crystal  case  method  result
two-atom system of uncharged Ga and Ir in free space  lowest-energy electronic state found  scalar-relativistic r2SCAN  energy separation of the two lowest-lying electronic configurations found at an internuclear distance of 0.35 Å 0.14 eV; energy separation of the two lowest-lying electronic configurations found at an internuclear distance of 0.4 Å 0.07 eV; energy separation of the two lowest-lying electronic configurations found at an internuclear distance of 0.45 Å 0.36 eV; energy separation of the two lowest-lying electronic configurations found at an internuclear distance of 1.2 Å 0.90 eV; energy separation of the two lowest-lying electronic configurations found at an internuclear distance of 1.3 Å 0.45 eV; energy separation of the two lowest-lying electronic configurations found at an internuclear distance of 1.4 Å 0.37 eV
two-atom system of uncharged C and Hf in free space  lowest-energy electronic state found  scalar-relativistic r2SCAN  energy separation of the two lowest-lying electronic configurations found at an internuclear distance of 0.2 Å 0.10 eV; energy separation of the two lowest-lying electronic configurations found at an internuclear distance of 0.25 Å 0.59 eV; energy separation of the two lowest-lying electronic configurations found at an internuclear distance of 0.3 Å 0.93 eV; energy separation of the two lowest-lying electronic configurations found at an internuclear distance of 0.35 Å 0.87 eV; energy separation of the two lowest-lying electronic configurations found at an internuclear distance of 0.4 Å 0.77 eV; energy separation of the two lowest-lying electronic configurations found at an internuclear distance of 0.45 Å 0.71 eV
two-atom system of uncharged Zr and Lu in free space  lowest-energy electronic state found  scalar-relativistic r2SCAN  energy separation of the two lowest-lying electronic configurations found at an internuclear distance of 0.9 Å 0.74 eV; energy separation of the two lowest-lying electronic configurations found at an internuclear distance of 1 Å 0.70 eV; energy separation of the two lowest-lying electronic configurations found at an internuclear distance of 1.1 Å 0.34 eV; energy separation of the two lowest-lying electronic configurations found at an internuclear distance of 1.2 Å 0.42 eV; energy separation of the two lowest-lying electronic configurations found at an internuclear distance of 1.3 Å 0.57 eV; energy separation of the two lowest-lying electronic configurations found at an internuclear distance of 1.4 Å 0.09 eV
two-atom system of uncharged Ti and Cu in free space  lowest-energy electronic state found  scalar-relativistic r2SCAN  energy separation of the two lowest-lying electronic configurations found at an internuclear distance of 0.25 Å 0.12 eV; energy separation of the two lowest-lying electronic configurations found at an internuclear distance of 0.3 Å 0.24 eV; energy separation of the two lowest-lying electronic configurations found at an internuclear distance of 0.35 Å 0.77 eV; energy separation of the two lowest-lying electronic configurations found at an internuclear distance of 0.4 Å 0.10 eV; energy separation of the two lowest-lying electronic configurations found at an internuclear distance of 0.5 Å 0.72 eV; energy separation of the two lowest-lying electronic configurations found at an internuclear distance of 0.6 Å 0.37 eV
two-atom system of uncharged Na and Sn in free space  lowest-energy electronic state found  scalar-relativistic r2SCAN  energy separation of the two lowest-lying electronic configurations found at an internuclear distance of 0.9 Å 0.40 eV; energy separation of the two lowest-lying electronic configurations found at an internuclear distance of 1 Å 0.07 eV; energy separation of the two lowest-lying electronic configurations found at an internuclear distance of 1.1 Å 0.13 eV; energy separation of the two lowest-lying electronic configurations found at an internuclear distance of 1.2 Å 0.24 eV; energy separation of the two lowest-lying electronic configurations found at an internuclear distance of 1.3 Å 0.32 eV; energy separation of the two lowest-lying electronic configurations found at an internuclear distance of 1.4 Å 0.39 eV
an isolated pair of neutral C and Co atoms  lowest electronic state found  scalar-relativistic r2SCAN  energy separation of the two lowest-lying electronic configurations found at an internuclear distance of 0.1 Å 0.80 eV; energy separation of the two lowest-lying electronic configurations found at an internuclear distance of 0.125 Å 0.78 eV; energy separation of the two lowest-lying electronic configurations found at an internuclear distance of 0.15 Å 0.60 eV; energy separation of the two lowest-lying electronic configurations found at an internuclear distance of 0.2 Å 0.07 eV; energy separation of the two lowest-lying electronic configurations found at an internuclear distance of 0.25 Å 0.12 eV; energy separation of the two lowest-lying electronic configurations found at an internuclear distance of 0.3 Å 0.02 eV
two-atom system of uncharged K and Mn in free space  lowest-energy electronic state found  scalar-relativistic r2SCAN  energy separation of the two lowest-lying electronic configurations found at an internuclear distance of 2.6 Å 0.26 eV; energy separation of the two lowest-lying electronic configurations found at an internuclear distance of 2.8 Å 0.13 eV; energy separation of the two lowest-lying electronic configurations found at an internuclear distance of 3 Å 0.02 eV; energy separation of the two lowest-lying electronic configurations found at an internuclear distance of 3.25 Å 0.01 eV
two-atom system of uncharged Na and Fe in free space  lowest-energy electronic state found  scalar-relativistic r2SCAN  energy separation of the two lowest-lying electronic configurations found at an internuclear distance of 0.15 Å 0.66 eV; energy separation of the two lowest-lying electronic configurations found at an internuclear distance of 0.6 Å 0.37 eV; energy separation of the two lowest-lying electronic configurations found at an internuclear distance of 0.7 Å 0.44 eV; energy separation of the two lowest-lying electronic configurations found at an internuclear distance of 1 Å 0.29 eV; energy separation of the two lowest-lying electronic configurations found at an internuclear distance of 1.1 Å 0.29 eV; energy separation of the two lowest-lying electronic configurations found at an internuclear distance of 1.2 Å 0.54 eV
two-atom system of uncharged Sc and Tl in free space  lowest-energy electronic state found  scalar-relativistic r2SCAN  energy separation of the two lowest-lying electronic configurations found at an internuclear distance of 1.2 Å 0.01 eV; energy separation of the two lowest-lying electronic configurations found at an internuclear distance of 1.3 Å 0.18 eV; energy separation of the two lowest-lying electronic configurations found at an internuclear distance of 1.4 Å 0.36 eV; energy separation of the two lowest-lying electronic configurations found at an internuclear distance of 1.5 Å 0.35 eV; energy separation of the two lowest-lying electronic configurations found at an internuclear distance of 1.6 Å 0.23 eV; energy separation of the two lowest-lying electronic configurations found at an internuclear distance of 1.8 Å 0.01 eV
two-atom system of uncharged Y and I in free space  lowest-energy electronic state found  scalar-relativistic r2SCAN  energy separation of the two lowest-lying electronic configurations found at an internuclear distance of 0.35 Å 0.59 eV; energy separation of the two lowest-lying electronic configurations found at an internuclear distance of 0.4 Å 0.62 eV; energy separation of the two lowest-lying electronic configurations found at an internuclear distance of 0.45 Å 0.85 eV; energy separation of the two lowest-lying electronic configurations found at an internuclear distance of 0.5 Å 0.61 eV; energy separation of the two lowest-lying electronic configurations found at an internuclear distance of 1.1 Å 0.30 eV; energy separation of the two lowest-lying electronic configurations found at an internuclear distance of 1.2 Å 0.66 eV
two-atom system of uncharged Se and Ru in free space  lowest-energy electronic state found  scalar-relativistic r2SCAN  energy separation of the two lowest-lying electronic configurations found at an internuclear distance of 0.3 Å 0.16 eV; energy separation of the two lowest-lying electronic configurations found at an internuclear distance of 0.5 Å 0.18 eV; energy separation of the two lowest-lying electronic configurations found at an internuclear distance of 0.6 Å 0.88 eV; energy separation of the two lowest-lying electronic configurations found at an internuclear distance of 0.7 Å 0.87 eV; energy separation of the two lowest-lying electronic configurations found at an internuclear distance of 0.8 Å 0.62 eV; energy separation of the two lowest-lying electronic configurations found at an internuclear distance of 0.9 Å 0.39 eV
two-atom system of uncharged Mn and Rh in free space  lowest-energy electronic state found  scalar-relativistic r2SCAN  energy separation of the two lowest-lying electronic configurations found at an internuclear distance of 0.25 Å 0.47 eV; energy separation of the two lowest-lying electronic configurations found at an internuclear distance of 0.35 Å 0.64 eV; energy separation of the two lowest-lying electronic configurations found at an internuclear distance of 0.4 Å 0.44 eV; energy separation of the two lowest-lying electronic configurations found at an internuclear distance of 0.45 Å 0.08 eV; energy separation of the two lowest-lying electronic configurations found at an internuclear distance of 0.5 Å 0.10 eV; energy separation of the two lowest-lying electronic configurations found at an internuclear distance of 0.6 Å 0.01 eV
an isolated pair of neutral Si and Zn atoms  lowest electronic state found  scalar-relativistic r2SCAN  energy separation of the two lowest-lying electronic configurations found at an internuclear distance of 0.2 Å 0.38 eV; energy separation of the two lowest-lying electronic configurations found at an internuclear distance of 0.7 Å 0.02 eV; energy separation of the two lowest-lying electronic configurations found at an internuclear distance of 0.8 Å 0.64 eV; energy separation of the two lowest-lying electronic configurations found at an internuclear distance of 0.9 Å 0.50 eV; energy separation of the two lowest-lying electronic configurations found at an internuclear distance of 1 Å 0.09 eV; energy separation of the two lowest-lying electronic configurations found at an internuclear distance of 1.1 Å 0.26 eV
an isolated pair of neutral Ca and Cu atoms  lowest electronic state found  scalar-relativistic r2SCAN  energy separation of the two lowest-lying electronic configurations found at an internuclear distance of 0.4 Å 0.01 eV; energy separation of the two lowest-lying electronic configurations found at an internuclear distance of 0.45 Å 0.73 eV; energy separation of the two lowest-lying electronic configurations found at an internuclear distance of 0.8 Å 0.98 eV; energy separation of the two lowest-lying electronic configurations found at an internuclear distance of 0.9 Å 0.90 eV; energy separation of the two lowest-lying electronic configurations found at an internuclear distance of 1 Å 0.79 eV; energy separation of the two lowest-lying electronic configurations found at an internuclear distance of 1.1 Å 0.65 eV
an isolated pair of neutral Pd and Bi atoms  lowest electronic state found  scalar-relativistic r2SCAN  energy separation of the two lowest-lying electronic configurations found at an internuclear distance of 1.5 Å 0.63 eV; energy separation of the two lowest-lying electronic configurations found at an internuclear distance of 1.6 Å 0.21 eV; energy separation of the two lowest-lying electronic configurations found at an internuclear distance of 1.8 Å 0.18 eV; energy separation of the two lowest-lying electronic configurations found at an internuclear distance of 2 Å 0.21 eV; energy separation of the two lowest-lying electronic configurations found at an internuclear distance of 2.2 Å 0.09 eV; energy separation of the two lowest-lying electronic configurations found at an internuclear distance of 2.4 Å 0.10 eV
an isolated pair of neutral Sc and Ga atoms  lowest electronic state found  scalar-relativistic r2SCAN  energy separation of the two lowest-lying electronic configurations found at an internuclear distance of 0.5 Å 0.28 eV; energy separation of the two lowest-lying electronic configurations found at an internuclear distance of 0.9 Å 0.89 eV; energy separation of the two lowest-lying electronic configurations found at an internuclear distance of 1 Å 0.11 eV; energy separation of the two lowest-lying electronic configurations found at an internuclear distance of 1.1 Å 0.03 eV; energy separation of the two lowest-lying electronic configurations found at an internuclear distance of 1.2 Å 0.50 eV; energy separation of the two lowest-lying electronic configurations found at an internuclear distance of 1.3 Å 0.67 eV
two-atom system of uncharged Zn and Ir in free space  lowest-energy electronic state found  scalar-relativistic r2SCAN  energy separation of the two lowest-lying electronic configurations found at an internuclear distance of 2 Å 0.01 eV; energy separation of the two lowest-lying electronic configurations found at an internuclear distance of 2.2 Å 0.30 eV
two-atom system of uncharged Cl and Sc in free space  lowest-energy electronic state found  scalar-relativistic r2SCAN  energy separation of the two lowest-lying electronic configurations found at an internuclear distance of 0.15 Å 0.49 eV; energy separation of the two lowest-lying electronic configurations found at an internuclear distance of 0.2 Å 0.02 eV; energy separation of the two lowest-lying electronic configurations found at an internuclear distance of 0.25 Å 0.22 eV; energy separation of the two lowest-lying electronic configurations found at an internuclear distance of 0.3 Å 0.77 eV; energy separation of the two lowest-lying electronic configurations found at an internuclear distance of 0.35 Å 0.19 eV; energy separation of the two lowest-lying electronic configurations found at an internuclear distance of 0.4 Å 0.87 eV
an isolated pair of neutral Rb and Hg atoms  lowest electronic state found  scalar-relativistic r2SCAN  energy separation of the two lowest-lying electronic configurations found at an internuclear distance of 0.8 Å 0.20 eV; energy separation of the two lowest-lying electronic configurations found at an internuclear distance of 0.9 Å 0.79 eV; energy separation of the two lowest-lying electronic configurations found at an internuclear distance of 1 Å 0.93 eV; energy separation of the two lowest-lying electronic configurations found at an internuclear distance of 1.4 Å 0.96 eV; energy separation of the two lowest-lying electronic configurations found at an internuclear distance of 1.5 Å 0.84 eV; energy separation of the two lowest-lying electronic configurations found at an internuclear distance of 1.6 Å 0.70 eV
two-atom system of uncharged Cu and W in free space  lowest-energy electronic state found  scalar-relativistic r2SCAN  energy separation of the two lowest-lying electronic configurations found at an internuclear distance of 2.2 Å 0.92 eV
two-atom system of uncharged Rh and Ir in free space  lowest-energy electronic state found  scalar-relativistic r2SCAN  energy separation of the two lowest-lying electronic configurations found at an internuclear distance of 0.4 Å 0.04 eV; energy separation of the two lowest-lying electronic configurations found at an internuclear distance of 0.45 Å 0.32 eV; energy separation of the two lowest-lying electronic configurations found at an internuclear distance of 0.5 Å 0.17 eV; energy separation of the two lowest-lying electronic configurations found at an internuclear distance of 0.6 Å 0.60 eV; energy separation of the two lowest-lying electronic configurations found at an internuclear distance of 0.7 Å 0.16 eV; energy separation of the two lowest-lying electronic configurations found at an internuclear distance of 0.8 Å 0.44 eV
two-atom system of uncharged Y and Sn in free space  lowest-energy electronic state found  scalar-relativistic r2SCAN  energy separation of the two lowest-lying electronic configurations found at an internuclear distance of 1.4 Å 0.26 eV; energy separation of the two lowest-lying electronic configurations found at an internuclear distance of 1.5 Å 0.18 eV; energy separation of the two lowest-lying electronic configurations found at an internuclear distance of 1.6 Å 0.52 eV; energy separation of the two lowest-lying electronic configurations found at an internuclear distance of 2.2 Å 0.46 eV; energy separation of the two lowest-lying electronic configurations found at an internuclear distance of 2.4 Å 0.05 eV; energy separation of the two lowest-lying electronic configurations found at an internuclear distance of 2.6 Å 0.13 eV
two-atom system of uncharged V and Br in free space  lowest-energy electronic state found  scalar-relativistic r2SCAN  energy separation of the two lowest-lying electronic configurations found at an internuclear distance of 1.8 Å 0.21 eV; energy separation of the two lowest-lying electronic configurations found at an internuclear distance of 2 Å 0.08 eV
two-atom system of uncharged Br and Tc in free space  lowest-energy electronic state found  scalar-relativistic r2SCAN  energy separation of the two lowest-lying electronic configurations found at an internuclear distance of 1 Å 0.72 eV; energy separation of the two lowest-lying electronic configurations found at an internuclear distance of 1.1 Å 0.16 eV; energy separation of the two lowest-lying electronic configurations found at an internuclear distance of 1.2 Å 0.28 eV; energy separation of the two lowest-lying electronic configurations found at an internuclear distance of 1.3 Å 0.48 eV; energy separation of the two lowest-lying electronic configurations found at an internuclear distance of 1.4 Å 0.05 eV; energy separation of the two lowest-lying electronic configurations found at an internuclear distance of 1.6 Å 0.20 eV
two-atom system of uncharged Mo and Cd in free space  lowest-energy electronic state found  scalar-relativistic r2SCAN  energy separation of the two lowest-lying electronic configurations found at an internuclear distance of 0.4 Å 0.06 eV; energy separation of the two lowest-lying electronic configurations found at an internuclear distance of 0.6 Å 0.77 eV; energy separation of the two lowest-lying electronic configurations found at an internuclear distance of 0.7 Å 0.31 eV; energy separation of the two lowest-lying electronic configurations found at an internuclear distance of 0.8 Å 0.37 eV; energy separation of the two lowest-lying electronic configurations found at an internuclear distance of 0.9 Å 0.67 eV; energy separation of the two lowest-lying electronic configurations found at an internuclear distance of 1 Å 0.87 eV
two-atom system of uncharged Mn and Xe in free space  lowest-energy electronic state found  scalar-relativistic r2SCAN  energy separation of the two lowest-lying electronic configurations found at an internuclear distance of 0.5 Å 0.49 eV; energy separation of the two lowest-lying electronic configurations found at an internuclear distance of 0.6 Å 0.64 eV; energy separation of the two lowest-lying electronic configurations found at an internuclear distance of 1 Å 0.07 eV; energy separation of the two lowest-lying electronic configurations found at an internuclear distance of 1.1 Å 0.32 eV; energy separation of the two lowest-lying electronic configurations found at an internuclear distance of 1.2 Å 0.23 eV; energy separation of the two lowest-lying electronic configurations found at an internuclear distance of 1.3 Å 0.49 eV
isolated system of two neutral tellurium atoms  lowest-energy electronic state found  scalar-relativistic r2SCAN  energy separation of the two lowest-lying electronic configurations found at an internuclear distance of 0.35 Å 0.56 eV; energy separation of the two lowest-lying electronic configurations found at an internuclear distance of 0.4 Å 0.71 eV; energy separation of the two lowest-lying electronic configurations found at an internuclear distance of 0.45 Å 0.97 eV; energy separation of the two lowest-lying electronic configurations found at an internuclear distance of 0.6 Å 0.47 eV; energy separation of the two lowest-lying electronic configurations found at an internuclear distance of 0.7 Å 0.15 eV; energy separation of the two lowest-lying electronic configurations found at an internuclear distance of 0.8 Å 0.08 eV
two-atom system of uncharged He and F in free space  lowest-energy electronic state found  scalar-relativistic r2SCAN  energy separation of the two lowest-lying electronic configurations found at an internuclear distance of 1.6 Å 0.77 eV; energy separation of the two lowest-lying electronic configurations found at an internuclear distance of 1.8 Å 0.36 eV; energy separation of the two lowest-lying electronic configurations found at an internuclear distance of 2 Å 0.17 eV; energy separation of the two lowest-lying electronic configurations found at an internuclear distance of 2.2 Å 0.08 eV
two-atom system of uncharged Mn and Kr in free space  lowest-energy electronic state found  scalar-relativistic r2SCAN  energy separation of the two lowest-lying electronic configurations found at an internuclear distance of 1 Å 0.52 eV; energy separation of the two lowest-lying electronic configurations found at an internuclear distance of 1.1 Å 0.62 eV; energy separation of the two lowest-lying electronic configurations found at an internuclear distance of 1.2 Å 0.67 eV; energy separation of the two lowest-lying electronic configurations found at an internuclear distance of 1.3 Å 0.53 eV; energy separation of the two lowest-lying electronic configurations found at an internuclear distance of 1.4 Å 0.30 eV; energy separation of the two lowest-lying electronic configurations found at an internuclear distance of 1.5 Å 0.17 eV
two-atom system of uncharged Mg and Cu in free space  lowest-energy electronic state found  scalar-relativistic r2SCAN  energy separation of the two lowest-lying electronic configurations found at an internuclear distance of 0.5 Å 0.51 eV; energy separation of the two lowest-lying electronic configurations found at an internuclear distance of 0.8 Å 0.25 eV; energy separation of the two lowest-lying electronic configurations found at an internuclear distance of 0.9 Å 0.46 eV; energy separation of the two lowest-lying electronic configurations found at an internuclear distance of 1 Å 0.20 eV; energy separation of the two lowest-lying electronic configurations found at an internuclear distance of 1.1 Å 0.11 eV; energy separation of the two lowest-lying electronic configurations found at an internuclear distance of 1.2 Å 0.36 eV
two-atom system of uncharged V and Se in free space  lowest-energy electronic state found  scalar-relativistic r2SCAN  energy separation of the two lowest-lying electronic configurations found at an internuclear distance of 2 Å 0.50 eV
two-atom system of uncharged Mg and Rh in free space  lowest-energy electronic state found  scalar-relativistic r2SCAN  energy separation of the two lowest-lying electronic configurations found at an internuclear distance of 0.2 Å 0.77 eV; energy separation of the two lowest-lying electronic configurations found at an internuclear distance of 0.25 Å 0.75 eV; energy separation of the two lowest-lying electronic configurations found at an internuclear distance of 0.3 Å 0.67 eV; energy separation of the two lowest-lying electronic configurations found at an internuclear distance of 0.35 Å 0.54 eV; energy separation of the two lowest-lying electronic configurations found at an internuclear distance of 0.4 Å 0.31 eV; energy separation of the two lowest-lying electronic configurations found at an internuclear distance of 0.5 Å 0.92 eV